crystal	symmetry	method	remark	E<sub>f</sub> [eV atom⁻¹]
HfSnPtSe6	P3m1	SevenNet-0 (machine-learned potential)	doubtful: it includes the strain energy of another functional's geometry	-0.7
Co<sub>5</sub>Ga<sub>4</sub>Al	P4/mmm	HSE06	-	-0.1
ScGaO<sub>3</sub>	C2/c	SCAN+rVV10	doubtful: it includes the strain energy of another functional's geometry	-3.0
CsKNa2Mg4Bi4	I4mm	HSE06	-	-0.5
LiIn<sub>5</sub>S<sub>4</sub>Se<sub>4</sub>	P-42m	PBEsol	-	-0.6
C<sub>12</sub>F<sub>8</sub>N<sub>4</sub>S<sub>2</sub>	C2/m	HSE06+D3(BJ)	doubtful: it includes the strain energy of another functional's geometry	-0.3
Y6PdIn2	P-62m	LDA	doubtful: it includes the strain energy of another functional's geometry	-0.4
Sr<sub>2</sub>AuHg<sub>3</sub>	Imm2	MACE-MPA-0 (machine-learned potential)	-	-0.5